formula & space group & case & method & remark & result \\
\hline
atomic Si on Br-precovered Mo(110) (6.2 Br/nm²) & - & lateral cell area: 1.12 nm² & RPBE//rev-vdW-DF2 & the same calculation in rev-vdW-DF2 missed its lab check on clean surfaces & E_f (vs. SiH₄(g), H₂(g)) -0.11 eV; weakening of adsorption relative to the clean surface (positive if weaker) 0.78 eV \\
LaMgCu2 & P63/mmc & r2SCAN structure & PBEsol + Boltzmann transport with a constant mean free path & not checked against measurements & three-axis-averaged transverse orbital Δρ/ρ(0) at Bℓ = 100 T nm (ℓ the mean free path) 1.1 %; three-axis-averaged transverse orbital Δρ/ρ(0) at Bℓ = 1000 T nm (ℓ the mean free path) 30 %; orbital Δρ/ρ (B ∥ I, three-axis average, Bℓ = 100 T nm) 0.41 %; orbital Δρ/ρ (B ∥ I, three-axis average, Bℓ = 1000 T nm) 9.7 % \\
fcc Ir Σ11 (113)[11̄0] symmetric tilt GB with Cu at the boundary & - & substitutional at Ir site, 8.16 solute atoms/nm² & PBEsol + Landauer transport & the same calculation in r2SCAN missed its lab check on pure metals' clean boundaries; may not be converged & ΔRA relative to the clean boundary 0.255 fΩ m²; RA product 0.534 fΩ m²; mean reflection coefficient for electrons 52.2 %; area-normalized Landauer conductance 0.9783 ×10¹⁵ S/m² \\
the gas-phase dissociative electron attachment e⁻ + TaCl3(OH) → TaCl3⁻ + OH & - & - & r2SCAN-D4//ωB97X-D3(BJ) & not checked against measurements; a ground state's spin is unsure & thermochemical threshold at 0 K 3.60 eV \\
tetragonal (P42/nmc) Hf₀.₅Zr₀.₅O₂ doped with 6.25 at.% Si (cation basis) & - & εxx = εyy = +1% referred to the polar phase's (111) plane, this phase's own lowest-energy orientation, one SQS realization, Hf₁₅Zr₁₅Si₂O₆₄ & HSE06 on r2SCAN+rVV10 geometries & not checked against measurements; the tetragonal cell is distorted, and is tetragonal only on average & theoretical band gap Eg (counting any defect levels) 5.85 eV \\
gas-phase dissociative electron attachment e⁻ + InHMeCl → InHCl + CH3⁻ & - & - & ωB97M-V//ωB97X-D3(BJ) & not checked against measurements & thermochemical threshold at 0 K 2.68 eV \\
α-cristobalite SiO₂(101) surface with 4.9 single silanol groups per nm² & - & band of the O-H stretch of weakly hydrogen-bonded OH bonded to Si (3 modes per cell) at the reacting site before the step O-H* + Hf(OMe)4 → O-Hf(OMe)3* + MeOH, A_cell = 1.6 nm² & rev-vdW-DF2 & - & mean internuclear distance r of the bonds taking part in the stretch 0.981 Å \\
Ta3AlC2 & P63/mmc & averaged over orientations, single crystal with fully diffuse surfaces & r2SCAN + a Boltzmann size-effect model & not checked against measurements; its bulk resistivity comes from a calculation that missed its lab check & square-wire resistivity at 295 K and 5 nm linewidth 182 micro-ohm cm; square-wire resistivity at 295 K and 10 nm linewidth 106 micro-ohm cm; square-wire resistivity at 295 K and 20 nm linewidth 66.5 micro-ohm cm; square-wire resistivity at 295 K and 50 nm linewidth 42.4 micro-ohm cm \\
Pca2₁ HfO₂ with 12.5% La on cation sites, compensated by vacancies on 3.12% of O sites & - & stress-free, Hf₂₈La₄O₆₂ SQS supercell, one configuration & r2SCAN+rVV10 & - & mean Bader net atomic charge on lanthanum 2.15 e; mean Bader net atomic charge on hafnium 2.72 e; mean Bader net atomic charge on oxygen -1.37 e \\
SiMe3(OMe) adsorbed on bare TiN(100) & - & coverage 0.86 × 10¹⁴ cm⁻², molecular state & rev-vdW-DF2 & - & shortest bond from adsorbate O to surface Ti 2.40 Å \\
the gas-phase dissociative electron attachment e⁻ + FeI(CO) → Fe(CO) + I⁻ & - & - & PBE0-D3(BJ)//ωB97X-D3(BJ) & not checked against measurements; a ground state's spin is unsure & thermochemical threshold at 0 K 0.72 eV \\
gaseous tris(trimethylsilyl)antimony (Sb(SiMe3)3) & - & C atom (bonded to 3 H and Si; one of 9 alike), isolated molecule & HSE06 ΔSCF on r2SCAN+rVV10 geometries & its lab check passed, but lacked some of these elements & C 1s ionization potential (IP, relative to vacuum, aligned to one experimental line) 289.56 eV; C 1s XPS peak shift in binding energy, referenced to C with 4 bonded H neighbours in CH₄ vapour -1.28 eV \\
bilayer-stepped 4H-SiC(0001̄), otherwise H-saturated & - & reaction C3H8(g) → CH(CH3)2* + H* (dissociative adsorption; CH(CH3)2 goes to the Si atom and H to the C atom) at an atom of a step's edge and a top atom bonded to it (bare Si and bare C), lateral cell area of 2.62 nm² & r2SCAN+rVV10 & - & transition-state interatomic distance of the C–Si bond made in the reaction 2.45 Å; transition-state interatomic distance of the H–C bond made in the reaction 1.55 Å; transition-state interatomic distance of the C–H bond broken in the reaction 1.35 Å; lower bound on ν_imag at the transition state 1381 cm⁻¹ \\
aqueous cleavage of the Si-O bond of Si(OSi(OH)3)2(OH)-OSi(OH)3 (a cluster model of SiO2) by F⁻ & - & explicit solvation by 3 further H2O, 1 mol dm⁻³ etchant, by an associative mechanism & PBE0-D3(BJ)/SMD//B3LYP-D4 & this method missed its lab check & relative Gibbs energy of the pre-reactive complex (25 °C, separated reactants as zero) -13.4 kJ mol⁻¹; Gibbs energy of activation Δ‡G for TS1 measured from the isolated reactants (formation of the Si-F bond, 25 °C) 35.1 kJ mol⁻¹; ΔG(separated reactants → intermediate adduct) at 25 °C 26.3 kJ mol⁻¹; ΔG‡(TS2) with respect to the separated reactants for Si–O bond scission at 25 °C 53.5 kJ mol⁻¹; G_rel of the product complex (25 °C, reference: infinitely separated reactants) 10.5 kJ mol⁻¹ \\
Ga vacancy near the interface of Al2O3 on GaN(0001) & - & 1.6 Å into the GaN from interface 2 (N-face (0001̄) GaN against Al₂O₃), site bonded to 4 N & r²SCAN & one site in one model; not converged with the cell's size; the same calculation in HSE06 missed its lab check & effective electron correlation energy, U_eff, of the defect in charge state -2 0.62 eV \\
amorphous TiO2 with 4.1 OH per nm² & - & H2 adsorbed on a full inhibitor layer of butylphosphonic acid (bound by BuPO3H2 + OH* → PC4H10O3* + H2O; 3.4 per nm²), 1.46 nm² cell, gas at 10 Pa & transition-state theory on rev-vdW-DF2//r2SCAN+rVV10 & r2SCAN+rVV10 missed its lab check on layers' densities and losses; one patch of a glass that a learned potential made & log10 θeq of the intact molecule at 250 °C, neglecting reactions -6.8 \\
amorphous InGaZnO4 of low density (5.53 g/cm³) & - & O atom (bonded to 1 In and 2 Ga; 2.86 Å from the defect) at interstitial H (charge +1; as a hydroxyl; nearest metals Ga at 2.4 Å, Ga at 2.5 Å, In at 2.7 Å, Ga at 2.8 Å and In at 3.5 Å) & HSE06 on r2SCAN geometries & such values missed their lab check; a learned potential made the glass & ¹⁷O NMR quadrupolar coupling parameter C_Q 5.66 MHz \\
a-Si₃N₄ surface bearing 4.3 NH₂ groups and 4.3 NH groups per nm² & - & reaction N-H* + Ru(EtCp)2 → N-Ru(EtCp)* + EtCpH (Ru(EtCp)2 = bis(ethylcyclopentadienyl)ruthenium) at a full inhibitor layer of benzoic acid (bound by PhCOOH + NH2* → C7H5O2* + NH3; 4.3 per nm²), less one molecule per cell,, slab cell with a surface area of 1.16 nm² & rev-vdW-DF2//r2SCAN+rVV10 & not checked against measurements; from a constrained structure, not a true saddle; its edge-sharing tetrahedra may be unusually reactive; one patch of a glass that a learned potential made; the slab has a lower form & ETS − E(separated reactants) 4.81 eV; activation barrier relative to the adsorbed state 5.52 eV; inhibitor-induced shift in transition-state energy (inhibited minus uninhibited surface, each at its best site) 3.19 eV \\
RuHOF₃ + H → RuOF₃ + H₂ reaction with all species adsorbed on Ru(0001) & - & - & rev-vdW-DF2 & further bonds break past the saddle & Ru-H bond length in the transition state (breaking bond) 2.98 Å; length of the forming H-H bond at the TS 1.15 Å; ν_imag of the transition state (magnitude, slab frozen) 750 cm⁻¹; net atomic Bader charges summed over the adsorbate in the transition state -1.52 e; ZPVE correction to the forward barrier height -0.08 eV \\
Sn vacancy in freestanding monolayer 1T-SnSe₂ & - & - & dielectric-dependent range-separated hybrid r2SCAN & the same atoms are lower as another defect; such values missed their lab check & acceptor level (-/0) above Ev 2.13 eV; acceptor level (-/0) below Ec 0.23 eV; vacuum-referenced (0/-1) charge transition level -4.91 eV \\
gas-phase dissociation V(NMe2)4⁻ → V(NMe2)3 + NMe2⁻ & - & - & ωB97M-V//ωB97X-D3(BJ) & not checked against measurements & dissociation energy D_0 3.14 eV \\
SrTiO₃ (perovskite, 4 f.u. cell, 3 Ba in place of Sr) & - & lowest arrangement found, (001) film clamped to the lattice of SrVO3, space group P4mm, pseudocubic axes a ≤ b & GGA-PBEsol & the same calculation in r2SCAN+rVV10 missed its lab check; functionals give different forms of the perovskite cell; for one orientation of the dopants; the cell is polar, so this may be a frozen ferroelectric's response; r2SCAN+rVV10 missed a lab check of how strain shifts anatase's soft mode; omits the quantum motion that keeps real SrTiO3 non-polar & soft-mode wavenumber along a 177 cm⁻¹; soft-mode frequency along the b axis 177 cm⁻¹; soft TO mode frequency for E ∥ c 160 cm⁻¹; proportion of the ionic dielectric response along a arising from the soft phonon 0.14; soft-mode fraction of the ionic dielectric constant along b 0.14; soft-mode dielectric strength normalised to the sum over all polar phonons (E ∥ c) 0.56 \\
short-circuited Ru(0001)/Hf₀.₅Zr₀.₅O₂(111)/Ru(0001) capacitor with a polar Pca2_1 film & - & 6 cation planes thick, ordered alloy, hcp Ru strained to fit the film, abrupt single-domain model, polarization counted from cubic fluorite, with Si in place of all the outermost cations at its top interface, polarized toward the top interface & TASK on r2SCAN+rVV10 geometries & not checked against measurements; the film became distorted at an interface & Ez in the film (+z along the out-of-plane polarization) 3.5 MV/cm \\
polar orthorhombic (Pca21) HfO2 with Zr on 25% of the cation sites, with the dopants filling adjacent cation planes in turn, normal to the polar phase's a axis & - & stress-free, Hf24Zr8O64 cell, uniform polarization reversal with the polar and spacer layers swapping roles & DFT-LDA & the same calculation in r2SCAN+rVV10 missed its lab check; another path to the same state is lower; real films switch at far lower fields & forward intrinsic coercive field (maximum-slope estimate from the switching path) 22.6 MV/cm; Ec (intrinsic, max. path slope, backward) 22.6 MV/cm \\
the gas-phase dissociation BBr3(CO) → BBr3 + CO & - & - & ωB97M-V//ωB97X-D3(BJ) & not checked against measurements & BDE at 0 K 0.00 eV \\
gas-phase reaction Ir(iPr-amd)(CO)2 → Ir(iPr-amd)(CO) + CO & - & iPr-amd: N,N'-diisopropylacetamidinato & a collision-limit estimate on r2SCAN-D4//PBE0-D3(BJ) & not checked against measurements & log10 of the upper limit to the high-pressure-limit rate constant (s⁻¹) at 200 °C -15.5; log10 of the upper limit to the high-pressure-limit rate constant (s⁻¹) at 300 °C -9.7; log10 of the upper limit to the high-pressure-limit rate constant (s⁻¹) at 400 °C -5.5 \\
wz-AlN with a cation-site B concentration of 16.7% & - & (0001) film, -3% biaxial strain, one Al₄₀B₈N₄₈ SQS & GGA-PBEsol & the same calculation in r2SCAN+rVV10 missed its lab check & in-plane optical dielectric constant (perpendicular to c) 4.61; εzz^∞ (z ∥ c) 4.97 \\
an isolated pair of neutral La and Lu atoms & - & lowest electronic state found, relative to the separate atoms & scalar-relativistic Hartree-Fock & not checked against measurements & E_int at R = 0.9 Å 476.7 eV; E_int at R = 1 Å 306.4 eV; E_int at R = 1.1 Å 200.3 eV; E_int at R = 1.2 Å 133.8 eV; E_int at R = 1.3 Å 90.20 eV; E_int at R = 1.4 Å 61.56 eV \\
gaseous TeH(SH) & - & name: hydrido(sulfanyl)tellurium & ωB97X-D3(BJ) & - & Hirshfeld charge q(Te) 0.06 e; q_Hirshfeld(terminal H on central Te) 0.00 e; net charge on the sulfhydryl group from Hirshfeld population analysis -0.07 e \\
Y5Ge4 & Cmce & r2SCAN structure, axes b < c < a & r2SCAN with spin–orbit coupling + Boltzmann transport with a constant relaxation time & the same calculation in r2SCAN missed its lab check on Hall coefficients for a constant mean free path; so anisotropic that a polycrystal's value can lie far from the mean & 295 K ordinary Hall coeff. (low field, B along a, − for electrons, + for holes) 15.7 ×10⁻¹⁰ m³/C; ordinary low-field Hall coefficient RH for B ∥ b at 295 K (negative for electrons) 2.79 ×10⁻¹⁰ m³/C; weak-field ordinary Hall constant at 295 K for a c-axis field (positive if hole-like) 7.74 ×10⁻¹⁰ m³/C; direction-averaged initial slope dρ_H/dB of the ordinary Hall resistivity at 295 K (negative if electron-like) 8.76 ×10⁻¹⁰ m³/C \\
*CH₂C(CH₂)N → *CH₂CN + *CH₂ on the Si-terminated (111) facet of NiSi₂ & - & - & rev-vdW-DF2 & not checked against measurements & ΔE of reaction with adsorbates at infinite separation 1.21 eV \\
bare m-HfO₂(1̄11) surface & - & etch step CF3I(g) → CF3 (on 1 Hf and 1 O) + I (on 2 Hf) (CF3I breaking its C-I bond), A = 1.31 nm² per surface cell & ωB97M-V//r2SCAN+rVV10 & not checked against measurements & adsorption energy of the unreacted molecule (negative = exothermic) -0.73 eV; reaction energy from the separated reactants to the product -3.20 eV \\